Calculated properties

crystal, space group, system, functional, remark, result
CsNa2TaSe4, I-42m, -, DFT-r2SCAN, -, formation energy -1.25 eV per atom
orthorhombic ScIn2S4 (scandium indium sulfide), Imma, "neutral Sc_In (4-fold site), 28-atom simulation cell", rMS-RPBEl, -, density of states within about 0.4 eV of the Fermi level 0.377 states/eV per atom
monoclinic PdNb2S6 (palladium niobium sulfide), C2/m, "W_Nb, on 1 of 6 sublattice sites", r2SCAN+D3(BJ), -, density of states within about 0.4 eV of the Fermi level 0.171 states/eV per atom
Zr3Fe, Cmcm, "(100) surface, 4.9 Å film", DFT-PBEsol, -, work function 3.45 eV
tetragonal intermetallic FeIr6Pt, P4/mmm, "neutral Vac_Ir (next to 8 Ir and 4 Pt), vs. pure elements, 32 atoms/cell", DFT-HSE06, doubtful: it includes the strain energy of another functional's geometry, formation energy 1.38 eV
intermetallic Pd4Cu3Ga2, -, "(10-10) thin film, ~7 Å thick, indexed on the ordered crystal's axes", DFT-r2SCAN, -, work function 4.55 eV
HfTiVSi2Ge, Pmmn, -, DFT-r2SCAN, -, formation energy -0.36 eV per atom
monoclinic Ga8 S2 Se5 Te1, Pm, "neutral Vac_Ga (site 5 of 8), 32-atom simulation cell", HSE06+D3(BJ), -, theoretical widest gap near the Fermi level 1.523 eV; theoretical gap between filled and empty levels 0.000 eV
trigonal B1 Ga3 N2 P2 (11-20), P3m1, 6.7 Å slab, DFT-HSE06, -, ionization energy 5.72 eV
Ga3As2Sb, P31m, "(10-10) surface, 6.2 Å film", TASK, -, ionization energy 5.42 eV
HfTiVSe6 (hafnium titanium vanadium selenide), -, "neutral Va_Se (next to 2 Hf and 1 Ti) in a sheet, 27-atom simulation cell", DFT-PBEsol, doubtful, work function 5.13 eV
tetragonal intermetallic RuPt5, P4/mmm, -, DFT-PBEsol, -, lowest optical phonon at the zone centre (negative if imaginary) 54.40 cm⁻¹
NaCl-type gadolinium bismuthide, -, -, DFT-PBEsol, -, magnetic moment 3.49 μB per atom
tetragonal intermetallic Ti2Co (001), I4/mmm, 9.5 Å slab, BLYP, -, density of states within about 0.2 eV of the Fermi level 1.407 states/eV per atom; largest spin moment on one atom 0.009 μB
Be8PO7, Cm, far pair, PBEsol+SOC, doubtful, "largest orbital moment on one atom, in size 0.001 μB"
monoclinic RhNbO4 (rhodium niobium oxide), P2/c, "(001) surface plane, 5.1 Å slab", DFT-r2SCAN, -, surface energy 1.44 J/m²
monoclinic C5 Hf6 O1, C2/m, "neutral Vac_C (site 2 of 3), 36-atom simulation cell", r2SCAN+SOC, -, density of states within about 0.4 eV of the Fermi level 0.198 states/eV per atom
rhombohedral As1 In1 Se1 Zn1 (11-20), R3m, 16.7 Å slab, DFT (LDA), -, ionization energy 5.28 eV
trigonal TiSnTaSe6 (titanium tin tantalum selenide), P3m1, "I_Se (site 6 of 6), on 1 of 24 sublattice sites", TASK, -, density of states within about 0.4 eV of the Fermi level 0.265 states/eV per atom
YScPd, P31m, "neutral Sc-on-Y antisite, 27-atom cell, from the pure elements", r2SCAN+D3(BJ)-ATM, -, formation energy 0.16 eV
In4 N1 P3, -, "(11-20) thin film, ca. 10 Å thick, outermost phosphorus exchanged for antimony", HISS, -, ionization energy 5.46 eV
monoclinic V2MnBr6 (vanadium manganese bromide), C2/m, -, rVV10, not the ground state; without LO-TO splitting, highest zone-center phonon 234 cm⁻¹
PtNi3Si5, P3m1, "In substituting for Si (site 5 of 5), 1 in 20", r2SCAN+SOC, -, density of states within about 0.4 eV of the Fermi level 0.287 states/eV per atom
intermetallic Ca3Pd2Au, -, "(110) thin film, ca. 7 Å thick, outermost gold exchanged for mercury", WC, -, work function 3.12 eV
monoclinic As1 Ir1 Te1, P21/c, -, PET-OMAD-S (machine-learned potential), -, shear modulus (Hill average) 72.13 GPa; Young's modulus (Hill average) 183.5 GPa; Poisson's ratio (Hill average) 0.272; longitudinal speed of sound in a polycrystal 4.652 km/s; transverse speed of sound in a polycrystal 2.603 km/s; elastic Debye temperature 315.1 K
HfTiBr6, P-31m, "neutral Br vacancy, 24-atom cell", r2SCAN+D3(BJ), -, density of states within about 0.4 eV of the Fermi level 0.307 states/eV per atom; net spin moment of the cell 2.998 μB; largest spin moment on one atom 1.268 μB
tetragonal intermetallic ScNi2Al2, P4/nmm, "Ta_Sc, on 1 of 8 sublattice sites", MACE-MPA-0 (machine-learned potential), -, substitution energy 1.44 eV
PtSi, -, "(100) film, about 8 Å thick, with Ge for the outermost Si", DFT-PBEsol, -, work function 4.86 eV
tetragonal V2NbTa2C5 (vanadium niobium tantalum carbide), I4/mmm, "(110) surface plane, 8.7 Å slab", DFT-HSE06, -, theoretical band gap 0.00 eV
rhombohedral In1 Sb2 Se1, R3m, "isolated sheet, 3-layer slab", r2SCAN+D3(BJ), -, cleavage energy 0.44 J/m²
rhombohedral Ba2LaRuO6 (barium lanthanum ruthenium oxide), R-3, "Na_Ba, on 1 of 6 sublattice sites", r2SCAN+rVV10, not the ground state, theoretical widest gap near the Fermi level 0.736 eV; theoretical gap between filled and empty levels 0.000 eV
tetragonal intermetallic Mg2NiGa8, P4/mmm, "neutral Vac_Ga (site 1 of 3), vs. pure elements, 33 atoms/cell", DFT-HSE06, doubtful: it includes the strain energy of another functional's geometry, formation energy -0.07 eV